Calculated properties

hybrid DFT (HSE06) predicts that nitrogen incorporated in place of oxygen in an amorphous InGaZnO4 network quenched at 270 kelvin per picosecond (O site whose first shell was Zn (2.00, 2.00 Å), In (2.09 Å) and Ga (2.26 Å), electron chemical potential at the CBM, atomic chemical potentials set by ½N2 and ½O2) (remark: a learned potential made the glass; not checked against measurements, and a related check on crystals missed; a single hole may be bound too weakly; one site in one model) has a formation energy at charge 0 of 4.32 eV.
DFT (r2SCAN) predicts that amorphous silicon oxycarbide with 9% C and without H, containing one interstitial Ga atom (charge state +1, ground-state site in each structural model, averaged over models) (remark: the glass is a bond-switching model) has a Ga Bader charge of 0.88 e and a net spin moment of 0 Bohr magnetons.
B2GP-PLYP-D3(BJ)//ωB97X-D3(BJ) gives the gas-phase ion-pair formation e⁻ + InH(OMe)2 → In(OMe)2⁺ + H⁻ + e⁻ (remark: not checked against measurements) a thermodynamic threshold (T = 0 K) of 9.64 eV.
PBEsol on r²SCAN geometries gives one additional Cu atom in normal-density a-SiO2 (bond-switching model) (lowest-energy site per supercell, averaged over supercells) (remark: not checked against measurements; the glass is a bond-switching model) an ε(2+/+) − Ev of 0.07 eV and an ε(+/-) − Ev of 3.85 eV.
HSE06 ΔSCF on r²SCAN+rVV10 geometries predicts that a Ru atom (in O3Ru; bonded to 3 O, and to Si of the surface) of reacted RuO4 (split into O2Ru (on Si) and 2 × O (on Si)) on Si(100)-(2×1) with every dimer capped by one OH and one H, the OH groups aligned on one side of the row (coverage 0.85 × 10¹⁴ cm⁻²) (remark: its lab check passed, but had no case like this; its calibration, in a metal, may not carry over; other products may be lower; less sure, as electrons probably drifted into a level that the hole pulls down; less sure for a transition metal in a compound) has a Ru 3d5/2 binding energy (referenced to the vacuum level of the adsorbate-free surface, calibrated to one measured line) of 283.81 eV.
rev-vdW-DF2 gives CCHCHC(O)CHC on Ru(10-15) a minimum adsorbate–surface C–Ru distance of 2.00 Å, a minimum adsorbate–surface O–Ru distance of 2.21 Å, a longest intra-adsorbate C-C bond length of 1.46 Å and a d(C–O) in the adsorbate of 1.32 Å.
r²SCAN ΔSCF on r²SCAN+rVV10 geometries gives a C atom (bonded to H and 2 C; one of 5 alike) of intact adsorbed aniline on hydroxylated m-ZrO2(-111) at a bridging OH coverage of 4.5 nm⁻² (coverage 0.75 × 10¹⁴ cm⁻²) (remark: not checked against measurements; a bond of the surface opens) a core-level C 1s binding-energy shift (relative to C bonded to H and 2 C in gaseous aniline, 1.39 and 1.40 Å from its heavy neighbours) of -0.56 eV, an initial-state part of the C 1s shift (relative to C bonded to H and 2 C in gaseous aniline, 1.39 and 1.40 Å from its heavy neighbours) of 0.59 eV and a final-state (screening) part of the C 1s shift (relative to C bonded to H and 2 C in gaseous aniline, 1.39 and 1.40 Å from its heavy neighbours) of -1.15 eV.
ωB97M-V/SMD//B3LYP-D4 with no outer waters gives the aqueous [AgCl3]²⁻ ion (trigonal planar, singlet) an Ag–Cl Wiberg BO of 0.21.
rev-vdW-DF2//r²SCAN+rVV10 predicts that the reaction O-H* + O-SiPh(OMe)2* → (O)2SiPh(OMe)* + MeOH (later ligand exchange; following O-H* + SiPh(OMe)3 → O-SiPh(OMe)2* + MeOH; the grafted Si is bonded to one O of the surface) on OH-terminated amorphous SiO2 (4.1 OH/nm²) (1.45 nm² surface cell) (remark: not checked against measurements; may be largely strain; one patch of a glass that a learned potential made) has an E_rxn to fully separated products of 1.33 eV, a ΔE(ads. products), pre-desorption reaction energy of 0.95 eV and an energy needed to release the adsorbed product into the gas phase of 0.38 eV.
B2GP-PLYP-D3(BJ)//ωB97X-D3(BJ) predicts that gaseous InH3 (name: indium trihydride) (remark: not checked against measurements) has a first vertical ionization energy of 10.53 eV, an adiabatic ionization energy (cation is a weakly bound complex of fragments) of 9.48 eV, a vertical EA of 0.29 eV, an adiabatic EA of 0.48 eV and a vertical photodetachment energy of the anion of 1.09 eV.
r²SCAN on r²SCAN+rVV10 geometries predicts that the reaction B-C + H2 → B-H + H-C of one molecule with one B-C bond in H-containing amorphous SiBCN (8 at.% H, simulated as Si28B24N54C8H10) (one representative reaction site, r(B–C) = 1.57 Å, first shell of attacked B: 2 N + 1 C, of leaving C: 2 B + 2 Si, at 108°, 113° and 114° from the C–B bond) (remark: the same calculation in r2SCAN+rVV10 missed its lab check on reaction energies; the glass is a bond-switching model; this glass's gap and easiest reactions may be those of defects) has a reaction energy ΔE referenced to the isolated molecule and the bare glass, negative if favorable of 0.12 eV.
LAK on r²SCAN geometries predicts that an O atom (bonded to 2 Ga and 1 Zn at 1.85 to 1.99 Å) in amorphous Ga-Zn oxide (Ga:Zn = 2:1) (defect-free, quenched sample 2) (remark: such values missed their lab check; a learned potential made the glass) has a nuclear quadrupole coupling constant C_Q of ¹⁷O of 5.12 MHz.
PBEsol on r²SCAN+rVV10 geometries gives indium- and tantalum-doped TiO2 anatase (1 In and 1 Ta in place of titanium in 8 formula units) (lowest in energy of the arrangements tried, relaxed to σij = 0, P-42m space group, indexed on the ideal anatase cell with a ≤ b) (remark: this method missed its lab check; its symmetry isn't settled) an ε∞ along a of 6.26, a high-frequency dielectric constant along b of 6.26 and an optical dielectric constant along the c axis of 5.68.
PBE0-D3(BJ)/SMD//B3LYP-D4 gives the Si-N hydrolysis step in acidic wet etching of SiCN (modeled by the Si(OH)3-N(CH3)2 cluster) with aqueous H3O⁺ (explicit solvation by 3 further H2O, 1 mol dm⁻³ etchant, by an associative mechanism) (remark: this method missed its lab check) a Gibbs free energy of the reactant complex relative to the separated reactants at 25 °C of -28.5 kJ/mol, a Gibbs free energy of the first transition state (Si-O bond formation) relative to the separated reactants at 25 °C of -8.7 kJ/mol, a Gibbs free energy change for forming the intermediate adduct from the separated reactants at 25 °C of -14.7 kJ/mol, a Gibbs free energy ΔG at 25 °C of the second transition state, involving cleavage of the Si–N bond and 4 hydrogen transfers, referenced to infinitely separated reactants of 4.0 kJ/mol and a Gibbs free energy change from the separated reactants to the product complex at 25 °C of -96.9 kJ/mol.
r²SCAN ΔSCF on r²SCAN+rVV10 geometries predicts that a C atom (bonded to 3 H and Al; C-Al 1.95 Å) of intact adsorbed AlMe2Cl on hydroxylated monoclinic HfO2(-111), with 2.3 terminal OH and 2.3 bridging OH per nm² (coverage 0.76 per nm²) (remark: not checked against measurements) has a C 1s binding energy shift relative to C bonded to 3 H and Al in gas-phase AlMe2Cl of -1.80 eV, an initial-state part of the C 1s shift (relative to C bonded to 3 H and Al in gaseous AlMe2Cl) of -0.94 eV and a final-state (screening) part of the C 1s shift (relative to C bonded to 3 H and Al in gaseous AlMe2Cl) of -0.86 eV.
rev-vdW-DF2 predicts that one Au atom on free-standing monolayer 1H-TaS2 with O in place of one S of the upper face (where it lands from above, in a periodic sheet of 48 atoms) has a work function on the adatom side of the sheet of 5.69 eV.
r²SCAN+rVV10 predicts that the reaction Si-CH3 + HF → Si-F + CH4 of one molecule with one Si-CH3 bond in organosilicate glass (SiCOH) with one methyl group to each Si (modelled as Si22C22O33H66) (at one 1.86 Å bond picked for a low transition state, with the attacked Si bonded to 2 O and 2 C, and the leaving C to 3 H and 1 Si at angles of 110°, 111° and 112° to the bond, before the molecule comes) (remark: the glass is a bond-switching model) has a partial charge of the attacked silicon from Bader analysis of 3.04 e and a Bader charge of the leaving carbon of -0.75 e.
ωB97M-V/SMD//B3LYP-D4 gives the aqueous cleavage of the Sc-O bond of Sc(OH)F(H2O)-OSc(OH)2(H2O) (a cluster model of Sc2O3) by H3PO4 (3 further explicit waters, etchant at 1 mol/L, a path on which the metal first binds the new group) (remark: this method missed its lab check; rough, as its top isn't a saddle; the metal has fewer neighbors than in many solids, so may react far more easily than its film; the metal may hold too few waters; ωB97M-V's barriers on metals are below measured ones; forms with a further bridge, which can be much lower, were left out) a gas-phase electronic contribution to the activation free energy at 25 °C of 65.7 kJ/mol, a solvation part of ΔG_act (continuum model, T = 25 °C) of -16.8 kJ/mol, a ZPE correction to the activation free energy at 25 °C of -10.1 kJ/mol, a finite-temperature enthalpy correction to the Gibbs free energy barrier (without ZPVE) at 25 °C of 1.9 kJ/mol and a contribution of the entropy of activation to ΔG‡ at 25 °C (−TΔS‡) of -5.8 kJ/mol.
hybrid DFT (HSE06) gives Ga_Zn–V_Zn in wurtzite OZn (charge +1, spin 1, about Cs symmetry, nucleus: Ga with 4 O at 1.81 to 1.90 Å, part of the defect, 4.77 Å from the atom with the most spin) (remark: the isotropic part lacks core polarization) a ⁶⁹Ga principal hyperfine coupling constant (smallest in magnitude) of -1.06 MHz, a ⁶⁹Ga A-tensor eigenvalue of intermediate magnitude of -1.46 MHz and a gallium-69 hyperfine parameter along the principal axis of strongest coupling of -1.52 MHz.
ωB97M-V without VV10//ωB97X-D3(BJ) predicts that gaseous SiH2(OMe)2 (name: dimethoxysilane) has a permanent dipole moment (PDM) of 1.11 D.
r²SCAN+rVV10 predicts that the reaction N-H* + Ru(acac)3 → N-Ru(acac)2* + Hacac (Ru(acac)3 = tris(acetylacetonato)ruthenium) at a full inhibitor layer of acetic acid (bound by AcOH + NH2* → C2H3O2* + NH3; 4.3 per nm²), less one molecule per cell, on amorphous Si3N4 with 4.3 NH2 and 4.3 NH per 100 Å² of surface (1.16 nm² supercell) (remark: not checked against measurements; from a constrained structure, not a true saddle; its edge-sharing tetrahedra may be unusually reactive; one patch of a glass that a learned potential made; the slab has a lower form) has an ETS relative to the separated reactants of 1.45 eV, an energy barrier with respect to the adsorbed state of 2.63 eV and a change in transition-state energy on inhibition, inhibited minus uninhibited, most favourable site on each surface of 1.00 eV.
r²SCAN ΔSCF predicts that an O atom (neighbours In at 2.06 Å (which has 5 O), In at 2.17 Å (6 O), Zn at 2.17 Å (5 O), In at 2.18 Å (6 O)) in amorphous In-Ga-Zn oxide (In:Ga:Zn = 4:2:3) (defect-free, quenched sample 6) (remark: not checked against measurements; a learned potential made the glass) has a ΔBE(O 1s) relative to the O mean in the defect-free film of -0.14 eV.
DFT (r2SCAN) gives off-center H on Al's site in Al3Zr (space group I4/mmm) (the 4c Al site, D023 structure) a defect relaxation volume (200-site supercell) of -2.7 Å3, a minimum interatomic distance between the defect atom and Al of 1.87 Å, a distance of the H defect atom from the centre of its site of 1.40 Å and a Bader net charge of the hydrogen atom forming the defect of -0.75 e.
HSE06 on r²SCAN geometries gives an O atom (bonded to 4 In; 2.79 Å from the defect) at interstitial H (charge +1; as a hydroxyl; nearest metals In at 2.5 Å, In at 2.6 Å, In at 2.7 Å, In at 2.7 Å and In at 2.7 Å) in amorphous In2O3 (remark: such values missed their lab check; a learned potential made the glass; the sign means little, as η is near 1) a nuclear quadrupole coupling constant C_Q of ¹⁷O of 2.03 MHz.
transition-state theory on optB88-vdW//r²SCAN+rVV10 gives the reaction Ru(EtCp)2 → Ru(EtCp)* + EtCp* (Ru(EtCp)2 = bis(ethylcyclopentadienyl)ruthenium) at a full inhibitor layer of aniline (bound by aniline → C6H6N* + ½ H2; 5.4 per nm²), less one molecule per cell, on clean (111) facet of Cu (10 Pa gas pressure, 1.48 nm² cell) (remark: not checked against measurements; a surface atom is drawn up, over an unknown barrier; from a constrained structure, not a true saddle; the final products' energy is unknown; the top may be a constrained point on the way into the layer; with estimated vibrations) a log10(r_net / s⁻¹) per site at 150 °C, competing reactions neglected of -53.6, a log10(r_net / s⁻¹) per site at 250 °C, competing reactions neglected of -43.4 and a log10(r_net / s⁻¹) per site at 350 °C, competing reactions neglected of -36.5.
r²SCAN ΔSCF predicts that an O atom (neighbours Zn at 1.82 Å (which has 4 O), Zn at 1.89 Å (4 O), Zn at 1.91 Å (4 O); 2.63 Å from the defect) at an O vacancy (charge +2; the missing O was bonded to 1 Ga and 2 Zn; nearest metals Zn at 1.9 Å, Ga at 2.4 Å, Zn at 2.5 Å, Ga at 2.8 Å and Zn at 3.6 Å) in amorphous multicomponent oxide with In, Ga and Zn cations in a mole ratio of 1:3:6 (remark: not checked against measurements; a learned potential made the glass; without the cell's charged background, about 0.2 eV higher per unit of positive charge) has a ΔBE(O 1s) relative to the O mean in the defect-free film of -0.86 eV.
rev-vdW-DF2 predicts that Mo(C2H4)Cl4 on Mo(110) (remark: some starts fell apart, so it may be short-lived) has a d_min(Mo_ads-Mo_surf) of 2.60 Å, a minimum adsorbate–surface Cl–Mo distance of 2.50 Å, a longest Mo–C bond in the adsorbed species of 2.42 Å, an intra-adsorbate C–C bond length of 1.38 Å and a longest Mo–Cl bond in the adsorbed species of 2.69 Å.
DFT (r2SCAN) gives As_i in hawleyite (CdS) a nearest-neighbor As-S distance (charge state +2) of 2.26 Å, a nearest-neighbor As-S distance (charge state +1) of 2.32 Å and a nearest-neighbor As-S distance (charge state 0) of 2.21 Å.
CCSD(T)//ωB97X-D3(BJ) gives the gas-phase dissociative ionization e⁻ + SiHMe3 → SiHMe2 + CH3⁺ + 2 e⁻ (remark: not checked against measurements) a thermodynamic threshold (T = 0 K) of 13.68 eV.
r²SCAN+rVV10 gives the reaction [C3H4F3S]* + MoCl5 → Cl* + [C3H4F3S]MoCl4 at a full inhibitor layer of CF3C2H4SH (bound by CF3C2H4SH + OH* → C3H4SF3* + H2O; 2.7 per nm²), less one molecule per cell, on amorphous Al2O3 with 7.2 OH per nm² (1.11 nm² cell) (remark: not checked against measurements; from a constrained structure, not a true saddle; one patch of a glass that a learned potential made; the products lie above the transition state; the slab has a lower form) an ETS relative to the separated reactants of -1.38 eV.
r²SCAN + T-matrix and Boltzmann transport gives Ni_i in w-AlN (1 × 10^20 defects per cm^3, each with charge +2 and 2 unpaired electrons, no scattering by free carriers, mean over crystal directions) (remark: this method missed its lab check on dopants that give free carriers; the defect's scattering is probably a little low; leaves out scattering by the defect's spin or reorientation) a κph at 300 K for a 20 nm phonon-boundary scattering length of 26.8 W/(m·K), a κph at 300 K for a 100 nm phonon-boundary scattering length of 53.8 W/(m·K) and a κph at 300 K for a 1000 nm phonon-boundary scattering length of 92.6 W/(m·K).
DFT (r2SCAN) predicts that O interstitial solute at the (10-12) TB in WC-type TaN (energetically preferred interstitial position, 0.69 nm² of boundary area per solute atom) (remark: not checked against measurements) has an energy of the segregated solute minus that of the solute at an interstitial site in bulk TaN of -3.31 eV.